Computed values

| compound | theory | remark | result |
|---|---|---|---|
| aluminum hafnium zirconium oxide glass (Al0.64Hf0.29Zr0.07O1.68) | r2SCAN with HSE06's shift | a learned potential made the glass | calculated Tauc optical gap 5.69 eV; index of refraction at 633 nm 1.860 |
| Al24.9Y14.4Zr4.4O33.8N22.5 glass | r2SCAN with HSE06's shift | a learned potential made the glass | calculated Tauc optical gap 3.86 eV; index of refraction at 633 nm 2.060 |
| (Ti0.67Ge0.33)O2 glass | r2SCAN with HSE06's shift | a learned potential made the glass | calculated Tauc optical gap 4.23 eV; index of refraction at 633 nm 2.091 |
| silicon aluminum yttrium oxide glass (Si0.36Al0.35Y0.29O1.68) | r2SCAN with HSE06's shift | a learned potential made the glass | calculated Tauc optical gap 6.30 eV; index of refraction at 633 nm 1.701 |
| amorphous Ge21Sn6Te38Se35 | r2SCAN with HSE06's shift | a learned potential made the glass; this method failed a lab check: Tauc gap, between like materials | calculated Tauc optical gap 0.823 eV |
| (Si0.61Ge0.39)O2 glass | r2SCAN with HSE06's shift | a learned potential made the glass | calculated Tauc optical gap 5.69 eV; index of refraction at 633 nm 1.516 |
| ITZO glass (Sn:In:Zn = 42:37:21) | r2SCAN with HSE06's shift | a learned potential made the glass | calculated Tauc optical gap 2.07 eV; index of refraction at 633 nm 2.104 |
| Hf28.7Al4.4Zr3.3O50.3N13.4 glass | r2SCAN with HSE06's shift | a learned potential made the glass | calculated Tauc optical gap 3.80 eV; index of refraction at 633 nm 2.245 |
| amorphous Ge40Te34Se26 | r2SCAN with HSE06's shift | a learned potential made the glass; this method failed a lab check: Tauc gap, between like materials | calculated Tauc optical gap 0.660 eV |
| tantalum zirconium lanthanum silicon oxide glass (Ta0.31Zr0.27La0.24Si0.18O2.035) | r2SCAN with HSE06's shift | a learned potential made the glass | calculated Tauc optical gap 5.10 eV; index of refraction at 633 nm 2.008 |
| Te-In-Sn glass (18 at.% In and 14 at.% Sn, balance Te) | r2SCAN with HSE06's shift | a learned potential made the glass; this method failed a lab check: Tauc gap, between like materials | calculated Tauc optical gap 0.566 eV |
| hafnium aluminum silicon oxide glass (Hf0.61Al0.29Si0.1O1.855) | r2SCAN with HSE06's shift | a learned potential made the glass | calculated Tauc optical gap 5.62 eV; index of refraction at 633 nm 1.945 |
| amorphous Si30Ge15Te39Se16 | r2SCAN with HSE06's shift | a learned potential made the glass; this method failed a lab check: Tauc gap, between like materials | calculated Tauc optical gap 1.11 eV |
| Si30.1B8O41.5N20.4 glass | r2SCAN with HSE06's shift | a learned potential made the glass | calculated Tauc optical gap 5.32 eV; index of refraction at 633 nm 1.640 |
| zirconium hafnium aluminum oxide glass (Zr0.53Hf0.33Al0.14O1.93) | r2SCAN with HSE06's shift | a learned potential made the glass | calculated Tauc optical gap 5.31 eV; index of refraction at 633 nm 2.090 |
| Se-Ge-Sb glass (33 at.% Ge and 30 at.% Sb, balance Se) | r2SCAN with HSE06's shift | a learned potential made the glass; this method failed a lab check: Tauc gap, between like materials | calculated Tauc optical gap 0.587 eV |
| zirconium zinc hafnium tantalum oxide glass (Zr0.46Zn0.3Hf0.14Ta0.1O1.75) | r2SCAN with HSE06's shift | a learned potential made the glass | calculated Tauc optical gap 4.96 eV; index of refraction at 633 nm 2.123 |
| hafnium aluminum tantalum oxide glass (Hf0.62Al0.3Ta0.08O1.89) | r2SCAN with HSE06's shift | a learned potential made the glass | calculated Tauc optical gap 5.29 eV; index of refraction at 633 nm 2.003 |
| S-Ge glass (43 at.% Ge, balance S) | r2SCAN with HSE06's shift | a learned potential made the glass; this method failed a lab check: Tauc gap, between like materials | calculated Tauc optical gap 1.62 eV |
| zinc silicon tungsten hafnium oxide glass (Zn0.63Si0.14W0.14Hf0.09O1.51) | r2SCAN with HSE06's shift | a learned potential made the glass | calculated Tauc optical gap 3.85 eV; index of refraction at 633 nm 1.953 |
| titanium tungsten hafnium oxide glass (Ti0.59W0.22Hf0.19O2.22) | r2SCAN with HSE06's shift | a learned potential made the glass | calculated Tauc optical gap 4.11 eV; index of refraction at 633 nm 2.205 |
| amorphous As34Ge27S39 | r2SCAN with HSE06's shift | a learned potential made the glass; this method failed a lab check: Tauc gap, between like materials | calculated Tauc optical gap 1.22 eV |
| As-Se-Sb glass (34 at.% Se and 31 at.% Sb, balance As) | r2SCAN with HSE06's shift | a learned potential made the glass; this method failed a lab check: Tauc gap, between like materials | calculated Tauc optical gap 0.833 eV |
| Al-Hf-Sr-O glass (cation ratio Al:Hf:Sr = 78:12:10) | r2SCAN with HSE06's shift | a learned potential made the glass | calculated Tauc optical gap 5.84 eV; index of refraction at 633 nm 1.723 |